Calculated properties

HSE06 on r²SCAN geometries gives a Zn atom (bonded to 4 O; 2.82 Å from the defect) at interstitial H (charge -1; as a hydroxyl; nearest metals Zn at 2.5 Å, Zn at 2.7 Å, Zn at 2.8 Å, Ga at 2.9 Å and Ga at 3.0 Å) in a-GaZnO (Ga:Zn = 1:2) (remark: such values missed their lab check; a learned potential made the glass; it may ionize in a larger cell; metals trap two of the electrons, and in HSE06 such forms are almost never as stable as charge +1) a ⁶⁷Zn NQCC (C_Q) of -26.8 MHz. RPA@PBEsol//r²SCAN+rVV10 predicts that HBr on bare TiO2 anatase (101) (undissociated, 0.86 molecules/nm²) (remark: not checked against measurements; at best metastable, as a reacted form is lower in r2SCAN+rVV10) has an adsorption energy, negative when adsorption is favourable of -0.34 eV. scalar-relativistic MP2 predicts that a single gas-phase pair of neutral Cr and Mo atoms (lowest-energy state found, zero impact parameter, as a function of c.m. collision energy) (remark: not checked against measurements; less sure, as one determinant describes the pair poorly) has a distance of closest approach r0 at E = 1000 eV of 0.589 Å. r²SCAN+rVV10 predicts that polar orthorhombic (Pca21) ZrO2 with Sr on 6.25% of the cation sites and compensating vacancies on 3.12% of the O sites ((001) film at -2% biaxial strain, one quasi-random Zr30Sr2O62 cell) has a cell volume normalized per cation site of 33.51 Å3, an average anion off-centring along the polar direction, relative to the fluorite sites of 0.296 Å and a half the trace of the in-plane stress tensor (tensile positive) of -8.5 GPa. DLPNO-CCSD(T)/CBS//B3LYP-D4 plus ωB97M-V/SMD solvation predicts that the Si-Si cleavage reaction between F⁻(aq) and the Si(SiH3)2(OH)-SiH3 cluster model of silicon (1 further explicit water, etchant at 1 mol/L, associative path) (remark: this method missed its lab check; with so few waters the separated reactants lie too high, so the etchant seems too reactive) has a G_rel of the reactant complex (RC) at 25 °C, with the infinitely separated reactants set to zero of -11.9 kJ mol⁻¹, a free energy of the Si–F bond-forming transition state TS1 relative to the isolated reactants at 25 °C of 7.8 kJ mol⁻¹, a Gibbs free energy of the first intermediate (adduct) relative to the separated reactants at 25 °C of 3.7 kJ mol⁻¹, a free energy of the second transition state (Si–Si bond breaking) with respect to the isolated reactants at 25 °C of 27.8 kJ mol⁻¹, a ΔG(IM2) relative to isolated reactants (bond cleaved, new group on central atom, T = 25 °C) of 14.7 kJ mol⁻¹ and a relative Gibbs energy of the post-reaction complex (25 °C, separated reactants as zero) of -82.9 kJ mol⁻¹. r²SCAN + SOC predicts that orthorhombic LaNiSn2 intermetallic in Cmcm (r2SCAN-relaxed structure, a < c < b) has an average Fermi velocity of 5.84 ×10⁵ m/s. r²SCAN + defect scattering theory gives a substitutional lithium impurity in cubic wolfram in Im-3m (remark: spin-orbit coupling would change it) a specific residual resistivity (dilute limit) of 7.90 μΩ cm per at.%. ωB97M-V//ωB97X-D3(BJ) gives F⁻ formation from gas-phase SOF4⁻ by neutral loss of SOF3 (remark: not checked against measurements) a ΔE_diss(0 K) of 2.75 eV. HSE06 ΔSCF on r²SCAN geometries gives a Ga atom (neighbours O at 1.83, 1.83 and 1.84 Å; H at 1.63 Å; nearest metal Ga at 2.79 Å; 1.63 Å from the defect) at an O vacancy holding one H (charge +1; as H on metal; the missing O was bonded to 2 Ga and 2 Zn; nearest metals Ga at 1.8 Å, Zn at 2.0 Å, Ga at 2.5 Å, Zn at 2.7 Å and Zn at 2.9 Å) in amorphous Ga-Zn oxide (Ga:Zn = 1:1) (remark: not checked against measurements; a learned potential made the glass; without the cell's charged background, about 0.2 eV higher per unit of positive charge) a ΔEB(Ga 2p) with respect to the pristine-film Ga average of 0.05 eV. rev-vdW-DF2 predicts that the reaction Al(C2H5)(Cp)* → Al(C2H5)* + (Cp)* on Al-terminated γ-TiAl(110) (remark: this method missed its lab check; no saddle was found on the path) has a maximum energy along the proposed reaction path, relative to the adsorbed reactant of 0.12 eV. r²SCAN+rVV10 predicts that the reaction C6H6N* + H2O → aniline + OH* at a full inhibitor layer of aniline (bound by aniline + OH* → C6H6N* + H2O; 3.6 per nm²) on wurtzite CoO(0001) with 5.7 bridging OH per nm² (a model of cobalt's native oxide) (1.40 nm² cell) has a Bader atomic charge of the N atom taking part in the reaction, at the transition state of -1.26 e, a Bader atomic charge of the O atom taking part in the reaction, at the transition state of -1.25 e and a Bader atomic charge of the H atom taking part in the reaction, at the transition state of 0.55 e. RPBE-D3//r²SCAN+rVV10 predicts that MeCHO adsorbed on dried amorphous SiO2, with strained, exposed Si and 1.4 free OH per nm² (coverage 0.69 per nm², reacted: its O on 1 Si, 1 of its C on 1 O, inserted into a surface bond, and in the surface 1 Si-O bond opened) (remark: the same calculation in r2SCAN+rVV10 missed its lab check; one small patch, and a learned potential made the glass; the surface is metastable, as it has a lower form; other products may be lower) has a reactive adsorption energy from the gas (negative if exothermic) of -1.95 eV. r2SCAN meta-GGA gives a Ga atom (bonded to 4 O; 3.38 Å from the defect) at interstitial H (charge +1; as a hydroxyl; nearest metals Ga at 2.3 Å, Zn at 2.4 Å, Ga at 3.3 Å, Zn at 3.3 Å and Zn at 3.4 Å) in amorphous In-Ga-Zn oxide (In:Ga:Zn = 1:3:2) (remark: not checked against measurements; a learned potential made the glass; without the cell's charged background, about 0.2 eV higher per unit of positive charge; with the core hole its sign may differ) an initial-state Ga 1s core-level binding energy shift relative to the Ga average in the defect-free film of 0.52 eV and a ΔEB(Ga 1s, initial state) with respect to the same site in the defect-free cell of 0.05 eV. r²SCAN+rVV10 gives an unsupported (100) nanosheet comprising 8 cationic layers of t-HfO2 (P42/nmc) (indexing cell: 3.6 × 3.6 × 5.2 Å, surface substitution: 3 O by 2 N, substitutions per face: 1 per 37 Å² cell) (remark: not checked against measurements; it may have no barrier to the lower form; only metastable) a mean bond length of N bound to 4 cations (inside the film) of 2.14 Å and a mean Bader charge of N bound to 4 cations (inside the film) of -1.69 e. rev-vdW-DF2 gives O adatom on a freestanding 1T-phase ZrS2 monolayer (remark: the same atoms are lower as another defect; such values missed their lab check) a (0/−2) defect level above the top of the valence band of 1.40 eV, a (0/−2) defect level below the bottom of the conduction band of -0.27 eV and a charge-state transition energy E(0/-2) on the absolute vacuum scale of -5.19 eV. scalar-relativistic ωB97M-V predicts that a single gas-phase pair of neutral Ni and Os atoms (spin-polarized (unrestricted), lowest state found) (remark: unlike r2SCAN's) has a net number of unpaired spins at a separation of 0.5 Å of 0.00 and a net number of unpaired spins at a separation of 1.5 Å of 2. CCSD(T) with measured sublimation enthalpies predicts that the reaction MoH2(EtCp)2(g) + 14 H2O(g) → Mo(s) + 14 CO(g) + 24 H2(g) has a ΔH_rxn(298 K) of 17.37 eV. rev-vdW-DF2//r²SCAN+rVV10 predicts that the reaction N-H* + RuCp2 → N-Ru(C5H5)* + CpH (RuCp2 = bis(cyclopentadienyl)ruthenium) at a full inhibitor layer of acetylacetone (enol) (bound by Hacac + NH2* → C5H7O2* + NH3; 3.4 per nm²), less one molecule per cell, on a-Si3N4 with 4.3 NH2/nm² and 4.3 NH/nm² (slab cell with a surface area of 1.16 nm²) (remark: not checked against measurements; its edge-sharing tetrahedra may be unusually reactive; one patch of a glass that a learned potential made; the slab has a lower form) has an ETS − E(separated reactants) of 2.95 eV, an activation barrier from the adsorbed state of 3.60 eV, an ETS(inhibited) − ETS(uninhibited), each at its best site of 1.23 eV, a reaction energy from the separated reactants to the adsorbed products of 2.42 eV and an energy of the separated products relative to the separated reactants of 2.60 eV. r2SCAN meta-GGA predicts that an O atom (bonded to 3 In and 1 Ga; 3.05 Å from the defect) at interstitial H (charge -1; as a hydroxyl; nearest metals Ga at 2.4 Å, Zn at 2.5 Å, In at 2.5 Å, Zn at 3.0 Å and In at 3.0 Å) in low-density amorphous InGaZnO4 (4.75 g/cm³) (remark: such values missed their lab check; a learned potential made the glass; it may ionize in a larger cell; metals trap two of the electrons, and in HSE06 such forms are almost never as stable as charge +1) has an oxygen-17 quadrupolar coupling C_Q of -3.05 MHz and a quadrupolar asymmetry of 0.86. r2SCAN meta-GGA gives SrCdGe in Pnma (r2SCAN structure, axes b < a < c) (remark: its Fermi surface is small, so slight doping could change this greatly) a ρλ along the a axis at constant λ of 235 ×10⁻¹⁶ Ω m², a ρ₀λ product along b (constant mean free path approximation) of 164 ×10⁻¹⁶ Ω m², a ρλ along the c axis at constant λ of 121 ×10⁻¹⁶ Ω m² and a ρλ (constant λ, from direction-averaged σ) of 161 ×10⁻¹⁶ Ω m². B2GP-PLYP-D3(BJ)//ωB97X-D3(BJ) predicts that gaseous CoCl2(PH3) (name: dichloro(phosphine)cobalt) (remark: not checked against measurements; a ground state's spin is unsure) has an adiabatic ionization energy (AIE) of 9.20 eV. r²SCAN-D4//ωB97X-D3(BJ) predicts that the gas-phase abstraction Co(tmeda)Cl2 + CH3 → Co(tmeda)Cl + CH3Cl (tmeda: tetramethylethylenediamine) (remark: the same calculation in ωB97M-V missed its lab check on activation energies; the saddle lies below the separated products) has an activation enthalpy at 298 K relative to the separated reactants on the triplet surface of 65.7 kJ mol⁻¹. B2GP-PLYP-D3(BJ)//ωB97X-D3(BJ) gives the gas-phase ion-pair formation e⁻ + SiH2(nBu) → SiH(nBu)⁺ + H⁻ + e⁻ (remark: not checked against measurements) a thermodynamic energy threshold E_thr at 0 K of 9.81 eV. ωB97M-V//ωB97X-D3(BJ) gives gaseous Sb4 (name: tetraantimony) an antimony 5p content of the orbital containing the added electron in the relaxed negative ion of 96 % and an RMS radius of the excess-electron orbital in the relaxed anion of 2.7 Å.